DFT results

## Fe2NiSi (space group F-43m)
r²SCAN results
formation energy: -0.30 eV per atom